Calculated properties

Compound	Symmetry	System	Functional	Remark	Result
H2(ads) + Cl(ads) → HCl(ads) + H(ads) on Si/Ti-terminated Ti5Si3(0001)	-	-	rev-vdW-DF2	not checked against measurements; the program warned about an electronic state	reaction energy at infinite separation of the adsorbed species 1.39 eV
bixbyite In2O3	Ia-3	N on O's site next to interstitial H, net spin 1 μB at charge +3 and 0 μB at charge +2, in a metastable form at charge +2	HSE	it has rearranged away from the named sites; one charge is never the lowest (negative U); a lower electronic state was found; the pair isn't bound at some charges; such energies were too low in their lab check	vertical photoionization energy for electron emission from charge state +2 2.54 eV
monoclinic HfO2	P21/c	Sn on Hf's site next to Y on Hf's site, charge +1, spin 1, about C1 symmetry, nucleus: O with 3 Hf at 2.15 to 2.20 Å and 1 O at 2.25 Å, 4.55 Å from the atom with the most spin	DD-PBE0 on HSE06 geometries	-	Fermi contact hyperfine coupling a_iso of ¹⁷O -26.2 MHz; electron–nuclear dipolar coupling constant T for ¹⁷O (A∥ = A_iso + 2T) -47.6 MHz; nuclear quadrupole coupling constant of ¹⁷O -9.79 MHz; Voronoi spin population of the atom 0.595 electrons
transition state in the aqueous cleavage of the Ti-N bond of TiF3-NHTi(OH)3 (a cluster model of the oxidised surface of a nitride of Ti) by acid hydrolysis with H3O⁺	-	3 further explicit waters, etchant at 1 mol/L, hydrolysis; at this point: Ti-N breaks and H transfer	B3LYP-D4/C-PCM	-	Ti–N distance to the leaving group 2.757 Å; magnitude of the imaginary frequency ν‡ 169 1/cm
α-cristobalite SiO2(101) with 4.9 single silanols per nm²	-	reaction Ge-O-H* + ZrCl4 → Ge-O-ZrCl3* + HCl (next cycle's ligand exchange; following O-H* + GeCl4 → O-GeCl3* + HCl and then O-GeCl3* + H2O → O-GeCl2(OH)* + HCl and then O-GeCl2(OH)* + H2O → O-GeCl(OH)2* + HCl and then O-GeCl(OH)2* + H2O → O-Ge(OH)3* + HCl; the grafted Ge is bonded to one O of the surface), 1.63 nm² cell	HSE06-D3(BJ)//r2SCAN+rVV10	-	energy of the slab's lowest unoccupied state relative to the vacuum level after reaction and removal of any gas-phase product -2.66 eV
isolated Sb adatom on the bare InAs(110) surface	-	-	HSE06//r2SCAN+rVV10	the same calculation in r2SCAN+rVV10 missed its lab check on barriers	E_d (hopping, easiest direction) 0.334 eV; activation energy for adatom hopping in the second easiest direction 1.015 eV
Pt(111)/wz-Al0.67Sc0.33N(0001)/Pt(111) heterostructure under short-circuit conditions	-	8 cation planes thick, ordered alloy with zigzag chains of the rarer cation, fcc Pt strained to fit the film, single domain, with 1/3 O added for each outermost cation at its top interface, polarized away from the top interface	RPBE on r2SCAN+rVV10 geometries	not checked against measurements; an interface reacted	electron barrier shift ΔΦ_e at the upper interface (nonstoichiometric minus stoichiometric) -0.31 eV
the aqueous cleavage of the Si-O bond of SiF2-O in the ring SiF2O(SiH2O)3 (a cluster model of SiO2) by H3PO4	-	3 further explicit waters, etchant at 1 mol/L, an alternative to the lowest path found, associative path	ωB97M-V/SMD//B3LYP-D4	this method missed its lab check	Gibbs free energy barrier at 25 °C (largest rise from the reactants or any preceding minimum) 63.4 kJ/mol
F on N's site with added H near the interface of SiO2 on the polar faces of GaN	-	Ga-face GaN(0001)/SiO2, interface no. 1, 3.2 Å on the GaN side	r²SCAN	one site in one model; its depth differs with its charge; not checked against measurements	binding energy of H relative to a free H atom (positive if bound), charge state +2 before and after binding 0.28 eV; binding energy of H relative to a free H atom (positive if bound), charge state +1 before and after binding 2.79 eV
theta-Al2O3	-	Ga–N complex (Ga_{Al}–N_{O}), minimum-energy configuration at every charge state	r²SCAN	the supercell may bias an open shell's anisotropy; not checked against measurements	strain derivative of the formation energy in charge state 0 under tensile biaxial strain in the (001) plane -122 meV/%; formation energy change per unit tensile strain under [100] uniaxial stress, defect charge 0 -41 meV/%
NbSi2	P6222	Be on Nb's site	r²SCAN	-	net Bader charge of beryllium 1.47 e; local magnetic moment on Be 0 Bohr magnetons; V_rel -2.7 Å³; d_min(Be-Si) 2.28 Å; d_min(Be-Nb) 2.79 Å
zinc-blende BN	-	substitutional Pb impurity at the B site	HSE	not converged with the cell's size; this method missed its lab check on levels	emission FWHM at 300 K for hole capture in charge state 0 0.67 eV
AlCl(ads) on Rh(100)	-	-	detailed balance with unit sticking on r2SCAN+rVV10//rev-vdW-DF2	the same calculation in rev-vdW-DF2 missed its lab check on binding energies	log10 of the thermal desorption rate constant k_des in s⁻¹ at 200 °C -30.1; log10 of the thermal desorption rate constant k_des in s⁻¹ at 300 °C -22.1; log10 of the thermal desorption rate constant k_des in s⁻¹ at 400 °C -16.5
gaseous SnMe3Cl	-	name: chlorotrimethyltin	binary-encounter-Bethe (BEB) theory on G0W0 levels//ωB97X-D3(BJ)	not checked against measurements	total electron impact ionisation cross-section at 100 eV 16.4 Å²; total electron impact ionisation cross-section at 200 eV 12.5 Å²; total electron impact ionisation cross-section at 500 eV 7.13 Å²; total electron impact ionisation cross-section at 1000 eV 4.26 Å²
amorphous In-Ga-Zn oxide (In:Ga:Zn = 3:1:1)	-	O atom (bonded to 2 In and 1 Ga at 1.87 to 2.08 Å), defect-free, quenched sample 6	LAK on r2SCAN geometries	such values missed their lab check; a learned potential made the glass	¹⁷O quadrupole coupling constant (C_Q) 3.45 MHz
surface reaction CH3O* → HCHO* + H* on aluminum-terminated D023-ZrAl3(110)	-	-	rev-vdW-DF2	this method missed its lab check	E_a from the adsorbed reactant 1.99 eV
orthorhombic (Pca2_1) HfO2(111) ferroelectric capacitor with Ru(0001) electrodes at zero bias	-	6 cation planes thick, hcp Ru strained to fit the film, abrupt single-domain model, polarization counted from cubic fluorite, with 1/2 H added for each outermost cation at its top interface, polarized away from the top interface, at the interface that the polarization points away from	r2SCAN+rVV10	not checked against measurements	interlayer spacing between the last cation layer of the film and the first electrode layer 3.05 Å; interface-plane rumpling on the electrode side 0.15 Å; Bader charge per unit area of the electrode half nearer the interface 2.37 e/nm²; average net charge on the film's outermost hydrogen atoms from Bader analysis -0.31 e; average net charge on the film's outermost oxygen atoms from Bader analysis -1.24 e; maximum protrusion of film hydrogen beyond the film's outermost cations 1.62 Å
Ni(CO)4 adsorbed on Si-terminated NiSi2(111) precovered with 7.8 Cl per nm²	-	1.15 nm² cell	RPBE//rev-vdW-DF2	the same calculation in rev-vdW-DF2 missed its lab check on clean surfaces	E_ads (negative if bound) 0.12 eV; shift in adsorption energy vs. the clean surface (positive if weaker) -0.08 eV
β-Si3N4 (0001) facet functionalized with NH2 at 6.0/nm² and NH at 6.0/nm²	-	C atom (in C4H14HfN3; bonded to 3 H and N; one of 4 alike) of the adsorbed product of the step N-Hf(NMe2)3* + NH3 → N-Hf(NH2)(NMe2)2* + HNMe2 (earlier: Hf(NMe2)4 binds at N-H and loses NMe2 as HNMe2), areal coverage of 0.67 per square nanometer	r2SCAN ΔSCF on r2SCAN+rVV10 geometries	not checked against measurements; the product may have lower forms	core-level shift of C 1s, referenced to C bonded to 3 H and N in isolated Hf(NMe2)4, mean of 8 such atoms -1.72 eV; ground-state (initial-state) contribution to the C 1s binding-energy shift relative to C bonded to 3 H and N in gaseous Hf(NMe2)4, averaged over 8 such atoms -0.96 eV; ΔE_FS for C 1s relative to C bonded to 3 H and N in gaseous Hf(NMe2)4, mean of 8 such atoms -0.76 eV
ScCl3 + GeH3 → ScCl2 + GeH3Cl (abstraction, gas phase)	-	-	r2SCAN-D4//ωB97X-D3(BJ)	the same calculation in ωB97M-V missed its lab check on transition metals' reaction enthalpies	ΔH of reaction at 298 K 109.0 kJ/mol
cubic InP	F-43m	substitutional Tc impurity at the In site, minimum-energy configuration at every charge state	r²SCAN	-	V_rel (q = 0) -15.4 Å³; strain derivative of the formation energy in charge state 0 under tensile biaxial strain in the (001) plane 60 meV/%; formation energy change per unit tensile strain under [110] uniaxial stress, defect charge 0 30 meV/%
4H-SiC	-	Mg–C complex (Mg_{Si}–C_{i}), Si(k) site, total magnetization 1 μ_B (q = -1) and 0 μ_B (q = -2)	HISS	such values missed their lab check	vertical photoluminescence energy for electron capture at charge -1 0.23 eV; vertical photoionization energy for electron emission from charge state -2 1.41 eV; vertical emission energy for radiative hole capture at charge state -2 2.27 eV; vertical optical transition energy for hole ionization at q = -1 3.45 eV
amorphous Si4O5N2	-	reaction Si-N + HCl → Si-Cl + H-N of one molecule with one Si-N bond, lowest found in a search over such bonds	PBE0-D3(BJ) on r2SCAN+rVV10 geometries	the same calculation in r2SCAN+rVV10 missed its lab check on reaction energies; a learned potential made the glass	reaction energy relative to the gas-phase molecule and the pristine glass (negative = exothermic) -1.79 eV
Si(111)–SiO2 interface	-	Si atom (bonded to 4 Si at 2.36 to 2.42 Å; 2.4 Å from the defect's centre; 1.5 Å into the Si from the interface) at a Si vacancy (charge -1; spin moment 1 μB; 0.9 Å into the Si from the interface) in a stack	PBEsol ΔSCF on HSE06 geometries	atoms' shifts narrowly missed their lab check; one small model of the interface; the carrier is trapped on other atoms nearby; the frozen core made Si's shifts 12% too large in test molecules	initial-state term of ΔE_B(Si 2p) relative to the same atom in the defect-free model -0.33 eV; final-state (screening) contribution to the Si 2p binding energy shift relative to the same atom in the defect-free structure -0.02 eV
CH2NHC(a) → CHNHC(a) + H(a) on CoSi2(110)-Co/Si	-	-	r2SCAN+rVV10//rev-vdW-DF2	the same calculation in rev-vdW-DF2 missed its lab check	E_a from the adsorbed reactant 0.46 eV
amorphous ternary oxide containing indium and zinc in a mole ratio of 2 to 1	-	O atom (neighbours Zn at 1.92 Å (which has 4 O), In at 2.04 Å (5 O), In at 2.13 Å (6 O); 3.05 Å from the defect) at an O vacancy holding one H (charge -1; as H on metal; the missing O was bonded to 3 In and 1 Zn; nearest metals In at 1.8 Å, In at 2.3 Å, Zn at 2.7 Å, In at 3.7 Å and In at 3.8 Å)	HSE06 ΔSCF on r2SCAN geometries	not checked against measurements; a learned potential made the glass; it may ionize in a larger cell; metals trap two of the electrons, and in HSE06 such forms are almost never as stable as charge +1; without the cell's charged background, about 0.2 eV higher per unit of positive charge	ΔE_B(O 1s) with respect to the pristine-film O average -1.06 eV
baddeleyite (ZrO2)	-	Cl–vacancy complex (Cl_{O}–V_{O}), charge +2, spin 1/2, on the O site with 3 Zr at a mean 2.09 Å and the O site with 3 Zr at a mean 2.09 Å, about C1 symmetry, nucleus: O with 4 Zr at 2.09 to 2.27 Å, 2.09 Å from the atom with the most spin	DD-PBE0 on HSE06 geometries	-	Fermi contact hyperfine coupling a_iso of ¹⁷O -6.60 MHz; electron–nuclear dipolar coupling constant T for ¹⁷O (A∥ = A_iso + 2T) -1.53 MHz; nuclear quadrupole coupling constant of ¹⁷O -0.74 MHz; Voronoi spin population of the atom 0.010 electrons
N_O with added F near the a-Al2O3/a-InGaZnO4 interface	-	at a depth of 0.2 Å in amorphous InGaZnO4 from interface 1	r²SCAN	one site in one model; includes a wider rearrangement of the stack; its depth differs with its charge; not checked against measurements	fluorine binding energy (positive when bound, relative to the free atom) for E_F at the top of the valence band of amorphous InGaZnO4 3.62 eV; detachment energy of fluorine as a free atom when the Fermi level lies at midgap of amorphous InGaZnO4 4.37 eV
gas-phase abstraction Ir(acac)3 + H → Ir(CH3C(O)CHC(CH2)O)(acac)2 + H2	-	acac: acetylacetonate	ωB97M-V//ωB97X-D3(BJ)	-	Eckart tunneling coefficient of the highest-lying transition state at 100 °C 4.6; Eckart tunneling coefficient of the highest-lying transition state at 200 °C 2.5; Eckart tunneling coefficient of the highest-lying transition state at 300 °C 1.9; Eckart tunneling coefficient of the highest-lying transition state at 400 °C 1.6
beta-Ga2O3	C2/m	Sb on Ga's site, charge +1, spin 1/2, on the Ga site with 6 O at a mean 2.00 Å, about Cs symmetry, nucleus: Ga with 4 O at 1.82 to 1.86 Å, 3.37 Å from the atom with the most spin, mean of 2 alike	PBEsol on HSE06 geometries	this charge is never the stable one; the isotropic part lacks core polarization	isotropic hyperfine parameter a(⁶⁹Ga) 57.8 MHz; Ga-69 dipolar hyperfine constant A_dip (A∥ = A_iso + 2A_dip) 1.79 MHz
α-PbO2-type TiO2 with 4 P for Ti and 1 Ti vacancy in 16 formula units	-	space group P1, fully optimized lattice, most stable atomic arrangement found	HSE06 on r2SCAN+rVV10 geometries	not checked against measurements; the α-PbO2-type cell is partly reconstructed; the α-PbO2-type cell's phonons weren't tested	theoretical bandgap 4.37 eV
amorphous ternary oxide containing indium and gallium in a mole ratio of 3 to 1	-	In atom (bonded to 6 O; 2.81 Å from the defect) at interstitial H (charge -1; as a hydroxyl; nearest metals In at 2.4 Å, Ga at 2.6 Å, In at 2.6 Å, In at 2.7 Å and In at 2.8 Å)	LAK on r2SCAN geometries	such values missed their lab check, which had only other elements; a learned potential made the glass; it may ionize in a larger cell; metals trap two of the electrons, and in HSE06 such forms are almost never as stable as charge +1	C_Q(¹¹⁵In) 101 MHz